DFT results

| crystal | symmetry | system | method | remark | work function [eV] |
|---|---|---|---|---|---|
| YAgSi | Pnma | (010) surface, 8.3 Å film | PBEsol | - | 3.92 |
| (0001)-oriented Mg2PdAl surface | No. 194 | film thickness 12.9 Å | r2SCAN+SOC | - | 3.10 |
| (11-20)-oriented La6Co2Pd surface | No. 162 | film thickness 13.9 Å | SG4 | - | 2.55 |
| FeCo5Al4 | - | slab model of the (110) surface, around 8 angstroms thick, outermost aluminum swapped out for gallium | vdW-DF2 | - | 5.11 |
| (110)-oriented Pt3AgGa2 surface | No. 123 | film thickness 8.1 Å | TASK | - | 4.51 |
| (010)-oriented Rh2AsBi surface | No. 14 | film thickness 9.8 Å | r2SCAN+SOC | - | 4.53 |
| (110)-oriented Mg5NiZn4 surface | No. 123 | film thickness 9.0 Å | LDA | doubtful: the cells may differ in a second way, such as a distortion that only some of them made, so their differences needn't come from the stated change | 4.04 |
| HfVGe | P4/nmm | (001) surface, 14.4 Å film | r²SCAN | - | 2.80 |
| (110)-oriented CoNi5 surface | No. 123 | film thickness 5.2 Å | HSE06 | doubtful: the run may have ended in a false, metastable or unconverged electronic or spin state | 4.32 |
| (110)-oriented Hf2ZrC3 surface | No. 139 | film thickness 9.3 Å | r2SCAN+SOC | - | 3.96 |
| (110)-oriented MgPd5Ag4 surface | No. 123 | film thickness 4.5 Å | r²SCAN | - | 4.70 |
| Zr3In | - | slab model of the (0001) surface, around 10 angstroms thick, outermost indium swapped out for aluminum | HSE06 | - | 3.99 |
| (11-20)-oriented BaPdP surface | No. 194 | film thickness 10.4 Å | HISS+SOC | - | 3.16 |
| YNiAu | P21/c | (001) surface, 10.3 Å film | HSE06 | - | 3.77 |
| Ti2As | - | slab model of the (001) surface, ~14 Å thick | LDA | - | 3.47 |
| SrFe2NAs | Cmcm | (100) surface, 7.7 Å film | HSE12s | doubtful: this k-mesh is coarse for a metal | 3.28 |
| MoVSe2Te2 | Pm | sheet, 1 layer | rVV10 | doubtful | 5.50 |
| ScNi8P2 | C2/m | (001) surface, 6.7 Å film | vdW-DF-cx | - | 4.54 |
| (001)-oriented Au2Ag surface | No. 139 | film thickness 18.4 Å | BEEF-vdW | - | 5.15 |
| (10-10)-oriented CoAuSn6 surface | No. 148 | film thickness 9.1 Å | HSEsol | doubtful: the cells may differ in a second way, such as a distortion that only some of them made, so their differences needn't come from the stated change | 4.16 |
| WMoIrAg | Pmm2 | (010) surface, 6.7 Å film | r²SCAN | - | 4.96 |
| (100)-oriented LaTi2Ga4 surface | No. 139 | film thickness 3.4 Å | HISS | - | 4.54 |
| (001)-oriented HfMoGe surface | No. 62 | film thickness 12.4 Å | BEEF-vdW | - | 4.48 |
| Ag8Ge | - | slab model of the (100) surface, around 9 angstroms thick, outermost silver swapped out for gold | HSE06 | - | 4.85 |